Simulation summary

## α-Sn
LDA results
near-Fermi-level density of states (DOS, window half-width ≈ 0.4 eV): 0.061 states/eV per atom

## RuPtAl2 (Fm-3m)
r²SCAN results
near-Fermi-level density of states (DOS, window half-width ≈ 0.4 eV): 0.317 states/eV per atom

## Si2CGe (R3m), neutral Si vacancy (4-fold site), 28-atom cell
GGA-PBEsol results
near-Fermi-level density of states (DOS, window half-width ≈ 0.4 eV): 0.151 states/eV per atom

## tetragonal FeCr$_{2}$S$_{4}$ (I4$_{1}$/amd), Ti-on-Cr substitution (Ti$_{Cr}$), 1 in 8
r²SCAN results
near-Fermi-level density of states (DOS, window half-width ≈ 0.4 eV): 0.429 states/eV per atom
electron spin polarization in an energy window around E$_{F}$: 62.30 %
total spin magnetic moment of the cell: 5.559 μB
maximum atom-resolved spin moment: 2.982 μB

## hexagonal CaCoAuAl$_{9}$ (P$\bar{6}$m2)
LDA results
near-Fermi-level density of states (DOS, window half-width ≈ 0.4 eV): 0.348 states/eV per atom

## C15 ZrMo2 (Fd-3m), neutral Zr vacancy, 24-atom cell
AM05 results
near-Fermi-level density of states (DOS, window half-width ≈ 0.4 eV): 0.858 states/eV per atom

## trigonal ZrTi$_{2}$N$_{3}$ (P$\bar{3}$m1)
revPBE results
near-Fermi-level density of states (DOS, window half-width ≈ 0.4 eV): 0.378 states/eV per atom

## trigonal BaCd$_{2}$Sb$_{2}$ (P$\bar{3}$m1), neutral Cd self-interstitial (Cd$_{i}$), 30-atom cell
GGA-PBEsol results
near-Fermi-level density of states (DOS, window half-width ≈ 0.4 eV): 0.125 states/eV per atom